An O atom (bonded to 2 In and 1 Ga; 3.60 Å from the defect) at an O vacancy (charge 0; the missing O was bonded to 1 In and 2 Ga; nearest metals Ga at 1.5 Å, Ga at 1.5 Å, In at 2.3 Å, Ga at 2.7 Å and Ga at 3.5 Å) in amorphous phase of In-Ga-Zn-O with 2:3:1 cation stoichiometry was studied in DFT-r2SCAN (remark: such values missed their lab check; a learned potential made the glass), where its ¹⁷O C_Q equals 5.33 MHz and its EFG asymmetry parameter η equals 0.57.